r2SCAN gives polar orthorhombic (Pca21) HfO2 with La on 6.25% of the cation sites and Mo on 3.12% of the cation sites (unstressed, one Hf29La2MoO64 special quasi-random structure, single-domain, long axis labelled 1, positive 3 along the polarization relative to the fluorite parent phase) (remark: not checked against measurements) an elastic constant C11 of 290 GPa, an elastic constant C22 of 376 GPa, an elastic constant C33 of 374 GPa, an elastic constant C23 of 122 GPa, an elastic constant C13 of 85 GPa and an elastic constant C12 of 111 GPa. transition-state theory on rev-vdW-DF2//r2SCAN+rVV10 predicts that the reaction O-H* + SiHCl3 → O-SiHCl2* + HCl on amorphous Si2N2O with 1.7 NH2, 3.4 OH and 3.4 NH per nm² (1.18 nm² cell, gas at 10 Pa) (remark: this method missed its lab check on sticking probabilities; its edge-sharing tetrahedra may be unusually reactive; one patch of a glass that a learned potential made; the slab has a lower form) has a log10 of the reaction probability per collision (250 °C) of -4.2. transition-state theory on rev-vdW-DF2//r2SCAN+rVV10 predicts that Mo(CO)6 adsorbed on a full inhibitor layer of methanesulfonic acid (bound by MeSO3H + NH2* → CH3SO3* + NH3; 3.4 per nm²) on a-Si3N4 with an areal density of 4.3 per nm² for NH2 and 4.3 per nm² for NH (A = 1.16 nm², P = 10 Pa) (remark: not checked against measurements; one patch of a glass that a learned potential made; the slab has a lower form; with estimated vibrations) has a log10 of the equilibrium fractional coverage by the intact molecule, ignoring reactions (250 °C) of -8.3. r2SCAN+rVV10 gives the etch step *Ti + *OH + HCl(g) → *Ti-Cl + H2O(g) (HCl turning OH into H2O, with its Cl going to Ti; once the site has reacted with 1 HCl) on tetragonal SrTiO3(001) (clean, TiO2-terminated) (simulation cell with a 1.21 nm² cross-section parallel to the surface) (remark: not checked against measurements; a better way to the gas may need less) a desorption energy of the gaseous product of 1.34 eV. r2SCAN ΔSCF on r2SCAN+rVV10 geometries gives a surface Ga atom (bonded to 4 O, and to S of the adsorbate; 2.4 Å below the adsorbate-free surface's top heavy atom) beside intact adsorbed EtSH on non-crystalline InGaZnO4 carrying 6.9 OH per nm² of surface (at a coverage of 0.86/nm²) (remark: its lab check passed, but had no case like this; one small patch, and a learned potential made the glass; the surface is metastable, as it has a lower form; its calibration, in a metal, may not carry over) a core-level Ga 2p3/2 binding energy (from the vacuum level of the adsorbate-free surface, calibrated to one measured line) of 1122.18 eV. r2SCAN on r2SCAN+rVV10 geometries predicts that a (10-10) slab in vacuum with 6 cation layers cleaved from bulk wurtzite AlN (space group P6_3mc) (2 adsorbed HF per face in a 2×1 cell (31 Å²)) (remark: not checked against measurements) has a surface energy (mean of both faces, relative to the crystal and free HF at 0 K) of -1.33 J/m2, an energy relative to the bulk wurtzite (P63mc) phase and free HF at 0 K of -213.9 meV per cation and an energy change from the bare film (per HF taken up, negative if favorable) of -3.639 eV. rev-vdW-DF2 gives Mg in place of one Co atom 0.1 Å below the Co/Si-terminated CoSi(100) surface (Mg relaxes off the site) (remark: this method missed its lab check on pure metals) a segregation energy (from the like site 4.3 Å deep, negative if this site is favored) of -2.05 eV. transition-state theory on optB88-vdW//r2SCAN+rVV10 predicts that isopropanol adsorbed on TiN (100), bare (A = 1.16 nm², P = 10 Pa) (remark: not checked against measurements; its electronic state is in doubt) has a log10 of the equilibrium fractional coverage by the intact molecule, ignoring reactions (250 °C) of -4.5.